First-principles data

MS2 gives Se_i× in TaWSSe3 (space group P3m1, No. 156) (24-atom cell, chemical potentials of the pure elements) (remark: doubtful: it includes the strain energy of another functional's geometry) a formation energy of 2.78 eV. revPBE predicts that Nb_Ti× in TiTaNbC3 (space group P3m1, No. 156) (24-atom cell, chemical potentials of the pure elements) (remark: doubtful: it includes the strain energy of another functional's geometry) has a formation energy of 0.71 eV. DFT (PBEsol) predicts that V_N× (site 1 of 2) in beta-silicon nitride (28-atom simulation cell, N-rich chemical potentials) (remark: doubtful) has a formation energy of 5.84 eV. DFT (PBEsol) predicts that V_Ni× in delta-Al3Ni2 (30-atom simulation cell, Ni-rich chemical potentials) (remark: doubtful: it includes the strain energy of another functional's geometry) has a formation energy of 2.09 eV.